Simulation summary

We ran TASK on a (010)-oriented HgSbTeI surface (Cm, monoclinic) (10.6-Å-thick slab) and found that its ionisation energy is 5.02 eV.
When Cd substituting for Nb in LiNbO2 (P63/mmc) (1 in 8) is calculated with r2SCAN+rVV10, the calculated energy of the lowest unoccupied state relative to the highest occupied state is 0.000 eV.
When a neutral native cadmium interstitial ($\mathrm{Cd_{i}}$) in TlCdSb (Pnma, orthorhombic) (24 atoms per supercell) is calculated with GGA-PBEsol, the electronic density of states near the Fermi level (within about 0.4 eV) is 0.267 states/eV per atom.
We ran r²SCAN on a (10$\bar{1}$0) surface slab of Sc$_3$Pt$_2$Ga$_3$ (film thickness ~12 Å, plane indexed on the ordered lattice, Pd replacing the outermost Pt atoms) (remark: doubtful) and found that its electronic density of states near the Fermi level (within about 0.2 eV) is 0.531 states/eV per atom.
When a (001)-oriented Zr$_2$Ti$_2$C$_3$ surface (C2/m, monoclinic) (5.3-Å-thick slab) is calculated with HSE, the WF is 3.34 eV.
We ran vdW-DF-cx on a 2D slab of ordered GaTe$_{0.5}$Se$_{0.5}$ and found that its electron affinity is 3.76 eV.
We ran GW (G0W0 from r2SCAN) on a silver substitutional on germanium ($\mathrm{Ag_{Ge}}$) in orthorhombic perovskite zinc metagermanate (site fraction 1/8) and found that its calculated energy of the lowest unoccupied state relative to the highest occupied state is 1.568 eV.
We ran r2SCAN+SOC on Sr8In2P (P-1) and found that its electronic density of states near the Fermi level (within about 0.4 eV) is 0.775 states/eV per atom.
We ran GGA-PBEsol on a (11$\bar{2}$0)-oriented YAgS$_2$ surface (P3m1, trigonal) (10.0-Å-thick slab) and found that its ionisation energy is 5.07 eV.
When a neutral Zr vacancy (7-fold site) in Zr5AlSn3 (P63/mcm) (36-atom cell) is calculated with r²SCAN, the electronic density of states near the Fermi level (within about 0.4 eV) is 0.659 states/eV per atom.
We ran HSE on a (001)-oriented HfZrCu$_3$ surface (Cmcm, orthorhombic) (8.4-Å-thick slab) and found that its WF is 3.89 eV.
When a (001)-oriented ordered SnS$_{0.2}$Se$_{0.8}$ surface (I4/mmm, tetragonal) (14.8-Å-thick slab) is calculated with HISS, the calculated minimum vertical band gap is 0.409 eV.
When the (110) surface of Mg4In5Ga (P4/mmm) (9.1 Å film) is calculated with HSE12s, the electronic density of states near the Fermi level (within about 0.2 eV) is 0.393 states/eV per atom.
We ran r²SCAN on Ge$_2$HfTiO$_6$ (R3m, rhombohedral) and found that its mean atomic volume is 13.1 Å3/atom.
When a (110)-oriented MgPd$_2$Ga surface (Fm$\bar{3}$m, cubic) (6.5-Å-thick slab) is calculated with LDA, the WF is 4.60 eV.
When HfW2TiO8 (Imm2) is calculated with GGA-PBEsol (remark: without LO-TO splitting), the highest optical phonon frequency at Γ is 751 cm^-1.
We ran HSE on the (010) surface of Ag2HgGeSSe3 (Cm) (4.1 Å film) and found that its γ$_{surf}$ is 0.32 J m-2.
We ran HSEsol on a (110)-oriented IrGaGe$_2$ surface (Cmcm, orthorhombic) (3.6-Å-thick slab) (remark: doubtful: it includes the strain energy of another functional's geometry) and found that its γ$_{surf}$ is 1.09 J m-2.
We ran GGA-PBEsol on a (110) surface slab of Sc$_2$CoGa (roughly 9 Å in thickness, outermost Ga sites occupied by Ru) and found that its magnetization M is 0.03 μB per atom.
We ran r2SCAN+D3(BJ)-ATM on a vanadium substitutional on silicon in AlSiCN (P3m1, trigonal) (site fraction 1/18) and found that its total magnetic moment per cell is 1 Bohr magnetons and its max. atomic spin moment m$_s$ is 0.751 Bohr magnetons.
When a neutral Cu interstitial in US2O9 (P-1) (24-atom cell, from the pure elements) is calculated with r²SCAN, the ΔE$_f$ is 0.45 eV.
When Al substituting for Si (4-fold site) in La2Pd4AgSi3 (P-4m2) (1 in 12) is calculated with r²SCAN, the substitutional energy is -0.16 eV.
We ran r2SCAN+SOC on Ta2Rh3 (Fdd2) and found that its formation enthalpy is -0.52 eV/atom.
When a cadmium substitutional on calcium ($\mathrm{Cd_{Ca}}$) in Ca$_2$Rh$_3$CuSb$_4$ (C222, orthorhombic) (site fraction 1/6) is calculated with HSE, the electronic density of states near the Fermi level (within about 0.4 eV) is 0.396 states/eV per atom.